At the HSE06 hybrid DFT level, Hg2ZnSTe2(100) (space group I-4m2, no. 119) (t_film = 10.9 Å) shows a calculated band gap of 1.3 eV.